First-principles data

Q: What does DFT (LDA) give for a freestanding sheet of In3SbSe6 (using the Bi3SbSe6 cell parameters) (remark: doubtful)?
A: The ionization potential is 5.9 eV.

Task: estimate the GW (G0W0@PBE) result for Sr2YSbO6 (space group Fm-3m).
Answer: computed band gap 5.5 eV

Task: estimate the MACE-MPA-0 (machine-learned potential) result for ordered Mg0.25Cd0.5Zn0.25O (space group P3m1) (remark: without LO-TO splitting).
Answer: top optical phonon 559 cm⁻¹

Task: estimate the DFT-PBEsol result for tetragonal perovskite CsAgF3 (ε_biax = +4.5% in the (001) plane).
Answer: computed band gap 0.0 eV